First-principles data

When a sheet of GeCrTe3 is calculated with PW91, the electron affinity is 4.71 eV. When a neutral Sc vacancy (site 2 of 2) in Sc2GaAlO6 [R3] (40-atom cell, from the pure elements) is calculated with r2SCAN+D3(BJ), the E_form is 13.64 eV.